{"compound": "2D heterostructure In2Se3-oct/Sb2Te2Se", "method": "r2SCAN+rVV10", "remark": "unreliable, as it has next to no gap", "adhesion energy [meV/Å^2]": 16.24, "van der Waals gap [Å]": 3.444, "interface dipole [eV]": 0.828}
{"compound": "NbAu2(10-11) [P6/mmm] deposited on ZnSb2O6(100) [P42/mnm]", "method": "r2SCAN+rVV10", "minimum interfacial distance [Å]": 1.75, "interface dipole [eV]": -1.27}
{"compound": "Nb3Ge(111) [Pm-3n] contact to ZnCl2(100) [Pna21]", "method": "r2SCAN+rVV10 with HSE06 band edges", "remark": "this method failed a lab check: a barrier's change between two metals on one substrate", "Schottky barrier height for electrons [eV]": 1.24, "Schottky barrier height for holes [eV]": 4.32}
{"compound": "Ti2AlC(0001) [P63/mmc] deposited on SrHCl(001) [P4/nmm]", "method": "r2SCAN+rVV10", "remark": "this method failed a lab check: work of separation", "work of interfacial separation [J/m2]": 0.95}
{"compound": "Ti5Si3 contact on AlGaSb2(001)", "method": "r2SCAN", "specific interfacial energy [J/m2]": 0.99}
{"compound": "Pca21 ZrO2(100) on Im-3m Ta(100)", "method": "r2SCAN+rVV10", "remark": "this method missed its lab check", "film's through-thickness static dielectric constant κ": 21.1}
{"compound": "BiFeO3(11-20) [R3c] deposited on LaCrO3(100) [Pnma]", "method": "r2SCAN+rVV10", "work of interfacial separation [J/m2]": 3.06, "minimum interfacial distance [Å]": 1.93, "interface dipole [eV]": 0.52}
{"compound": "Ge/MgS, coherently strained to (110)-oriented GaAs", "method": "HSE06 + spin-orbit coupling", "remark": "this method failed a lab check: barrier for electrons", "conduction-band offset (MgS minus Ge) [eV]": 0.505}